Simulation summary

gaseous GaF3(SMe2), name: (dimethyl sulfide)trifluorogallium by ωB97M-V without VV10//ωB97X-D3(BJ) => dipole moment 6.57 D
isolated neutral Hf–Ta atom pair, lowest state found, positive when the dipole vector (− to +) points toward Ta by scalar-relativistic r²SCAN => dipole moment (1.5 Å apart) -0.37 D, dipole moment (1.6 Å apart) -0.56 D, dipole moment (1.8 Å apart) -0.80 D, dipole moment (2 Å apart) -0.65 D, dipole moment (2.2 Å apart) -0.44 D
gaseous Sn(nPr)4 by PBE0-D3(BJ) => dipole moment 0.00 D, HOMO energy -6.94 eV, calculated HOMO-LUMO gap 6.72 eV, zero-point energy 982.7 kJ/mol, standard entropy at 298 K 595 J/(mol K), harmonic wavenumber of the strongest infrared band 3104 cm-1
gaseous Si3O2Cl8 (SMILES Cl[Si](Cl)(Cl)O[Si](Cl)(Cl)O[Si](Cl)(Cl)Cl), from the crystal with space group Pnma, 4 formula units per primitive cell by rev-vdW-DF2 => dipole moment 0.01 D, lowest harmonic wavenumber 11 cm-1, mean Si-Cl bond length 2.031 Å, mean Si-O bond length 1.627 Å